Computed values

Si(100)-(2×1), with one OH and one H on each dimer, and every OH on the same side of the row, O atom (in a molecule with no bond to the surface; bonded to C; accepting 2 H bonds from O) of intact adsorbed benzaldehyde, coverage 0.85 per nm² by PBEsol ΔSCF on r²SCAN+rVV10 geometries (remark: its lab check passed, but had no case like this; the surface is metastable, as it has a lower form; at best metastable, as a reacted form is lower; less sure, as electrons probably drifted into a level that the hole pulls down) → core-level O 1s binding energy (from the vacuum level of the adsorbate-free surface, calibrated to one measured line) 537.33 eV
amorphous indium gallium zinc oxide with an atomic ratio of In:Ga:Zn = 1:2:1, In atom (bonded to 5 O at 2.06 to 2.30 Å), quenched structure 7, no defects by r²SCAN (remark: such values missed their lab check, which had only other elements; a learned potential made the glass) → quadrupole coupling C_Q of ¹¹⁵In 233 MHz, field-gradient asymmetry η 0.27
amorphous HfO2 with 6.7 OH per nm², then modified (OH replaced by Br: 3.3 per nm²), recoil ejection of Br from the surface, kick along the outward normal to the Br atom, which has 2 Br-Hf bonds to the surface and lies 2.00 Å below the highest atom, 1.19 nm² cell at 0 K, one trajectory after a recoil of 6.526 eV by r²SCAN molecular dynamics (remark: a learned potential made the glass) → kinetic energy of the Br along the normal (at 13.3 fs) 5.84 eV, kinetic energy of the Br along the normal (at 26.8 fs) 4.83 eV, kinetic energy of the Br along the normal (at 43.3 fs) 3.85 eV, kinetic energy of the Br along the normal (at 59.8 fs) 3.15 eV, kinetic energy of the Br along the normal (at 79.3 fs) 2.57 eV, kinetic energy of the Br along the normal (at 100.3 fs) 2.15 eV
interstitial H in amorphous In-Si-O with an In/Si atomic ratio of 14/1 by r²SCAN (remark: a learned potential made the glass; not checked against measurements; leaves out levels buried in the valence band; some of its traps are shallow in r2SCAN, and may ionise in a larger cell) → standard deviation over sites of the filled Kohn-Sham defect level (charge -1, as a hydroxyl beside two trapped electrons) 0.28 eV